Calculated properties

r2SCAN+rVV10 gives CdAlSbS (R3m) a basal-plane hole effective mass of 0.31 mₑ and a c-axis hole effective mass of 2.4 mₑ. r2SCAN+rVV10 predicts that TlHIBr (R3m) has a basal-plane hole effective mass of 3.1 mₑ and a c-axis hole effective mass of 2.1 mₑ. r²SCAN gives KCuAsO$_{4}$ (I$\bar{4}$) a basal-plane hole effective mass of 5.8 mₑ and a c-axis hole effective mass of 10 mₑ. r²SCAN predicts that RbReO$_{3}$S (P2$_{1}$/c) has a c-axis hole effective mass of 1.6 mₑ. r2SCAN+rVV10 gives C$_{6}$H$_{11}$O$_{5}$N (P1) a m$_{h}$* at 25° from [10$\bar{1}$] of 3.9 mₑ, a m$_{h}$* at 17° from [101] of 11 mₑ and a hole mass m$_{h}$ at 15° off the b-axis of 16 mₑ. r²SCAN gives Rb$_{2}$CuAuH$_{6}$ (I4/mmm) a basal-plane hole effective mass of 0.34 mₑ and a c-axis hole effective mass of 2.1 mₑ. r2SCAN+rVV10 predicts that Tl$_{4}$PbTe$_{3}$ (I4/mcm) has a basal-plane hole effective mass of 0.28 mₑ and a c-axis hole effective mass of 0.19 mₑ. r2SCAN+rVV10 predicts that SrTeSe3 (Pnma) has a b-axis hole mass m$_{h}$,b of 0.23 mₑ, an effective mass of holes in the a direction of 0.48 mₑ and a c-axis hole effective mass of 1.1 mₑ. r2SCAN+U gives Mg2FeO3 (P-1) a m$_{h}$* at 14° from [111] of 4.3 mₑ, a m$_{h}$* at 16° from [1$\bar{1}$0] of 14 mₑ and a m$_{h}$* at 9° from [11$\bar{1}$] of 29 mₑ. r²SCAN gives SrCaGe2O6 (C2/c) a [10$\bar{1}$] hole mass of 1.4 mₑ, a b-axis hole mass m$_{h}$,b of 5.9 mₑ and a hole mass 26° off the ab-plane normal of 9.1 mₑ. r²SCAN gives SrPdIrO$_{6}$ (P$\bar{3}$1c) a basal-plane hole effective mass of 2.7 mₑ. r²SCAN gives ScB$_{12}$H$_{12}$ (C2/c) an effective mass of holes in the a direction of 5.3 mₑ and an effective hole mass along the ab-plane normal of 48 mₑ. r²SCAN predicts that Li$_{2}$MoO$_{3}$(TeO$_{3}$) (P2$_{1}$/c) has a m$_{h}$* (13° from a*) of 1.1 mₑ, a hole band mass in a direction inclined at 13° to [001] of 1.9 mₑ and a b-axis hole mass m$_{h}$,b of 7.0 mₑ. r²SCAN gives CaLa$_{2}$Ta$_{2}$N$_{6}$ (I4/mmm) a basal-plane hole effective mass of 0.55 mₑ. r²SCAN predicts that KNa$_{2}$NpO$_{5}$ (Immm) has a b-axis hole mass m$_{h}$,b of 2.2 mₑ, an effective mass of holes in the a direction of 4.4 mₑ and a c-axis hole effective mass of 12 mₑ. r²SCAN gives CuMg$_{2}$F$_{6}$ (Cmce) a b-axis hole mass m$_{h}$,b of 13 mₑ and a c-axis hole effective mass of 23 mₑ.